VPd5As [P4/mmm] by r2SCAN+rVV10 => density of states within about 0.4 eV of the Fermi energy 0.508 states/eV per atom, near-EF spin polarization 57.91 %, largest local spin magnetic moment μ_spin 2.051 μ_B
Sc2RuAgC [P4/mmm, tetragonal] by HSEsol => density of states within about 0.4 eV of the Fermi energy 0.429 states/eV per atom
FeCuGe4 [Fmmm, orthorhombic], molybdenum incorporated on the iron sublattice (Mo_Fe), 1 in 4 by MS-PBEl => density of states within about 0.4 eV of the Fermi energy 0.442 states/eV per atom
La4SnAsS2 [P2/m, monoclinic], neutral hydrogen interstitial (H_i), 32-atom cell by vdW-DF3-opt1 => density of states within about 0.4 eV of the Fermi energy 0.336 states/eV per atom
Sc3Ru2Ni [P4/mmm, tetragonal] by r2SCAN+rVV10 => density of states within about 0.4 eV of the Fermi energy 0.499 states/eV per atom
Hf2Zr3MoN6 [P31m, trigonal], neutral antisite molybdenum on the hafnium sublattice (Mo_Hf), 36-atom cell by DFT (PBEsol) => density of states within about 0.4 eV of the Fermi energy 0.387 states/eV per atom
La2Rh4ZnGe3 [P-4m2, tetragonal] by r2SCAN meta-GGA => density of states within about 0.4 eV of the Fermi energy 0.580 states/eV per atom
Y4AgZn [P4/mmm] by DFT-LDA => density of states within about 0.4 eV of the Fermi energy 1.260 states/eV per atom